Simulation summary

With PET-OMat-S (machine-learned potential), we obtain for Mo₂NbS₄ (No. 12) an average volume per atom of 16.8 Å3/atom.